Computed values

pristine Mo(110) compared to a-SiO2 with a surface OH density of 4.1 per nm², initial uptake of MoO2Cl2 after the inhibitor hexamethyldisilazane (100 Pa; a layer with a one-molecule gap in each cell wherever it stays), precursor partial pressure 10 Pa | transition-state theory on optB88-vdW//r²SCAN+rVV10 (no better than guessing on published processes) (remark: r2SCAN+rVV10 missed its lab check on sticking probabilities; first steps on ideal surfaces, not a film's selectivity; one patch of a glass that a learned potential made; the reference surface relaxed to a lower form; the slab has a lower form; this approach missed its lab check on selectivity) | log10 of the uptake rate on Mo(110) over that on SiO2 (250 °C) 5.6